Computed values

Calculations on the reaction Ru(tmm)(CO)3 → Ru(tmm)(CO)2* + CO (Ru(tmm)(CO)3 = tricarbonyl(trimethylenemethane)ruthenium) at a full inhibitor layer of trichloro(propyl)silane (bound by Si(nPr)Cl3 + H* → SiC3H7Cl2* + HCl; 2.6 per nm²), less one molecule per cell, on amorphous Si$_3$N$_4$ film surface with NH$_2$ and NH site densities of 4.3 and 4.3 nm⁻², respectively (10 Pa gas pressure, 1.16 nm² cell) with transition-state theory on HSE06-D3(BJ)//r2SCAN+rVV10 (remark: not checked against measurements; an unconfirmed saddle; its edge-sharing tetrahedra may be unusually reactive; one patch of a glass that a learned potential made; the slab has a lower form; with estimated vibrations) yield a log10 of the net rate per site in s⁻¹ at 150 °C, ignoring competing reactions of -18.4, a log10 of the net rate per site in s⁻¹ at 250 °C, ignoring competing reactions of -15.0 and a log10 of the net rate per site in s⁻¹ at 350 °C, ignoring competing reactions of -12.6.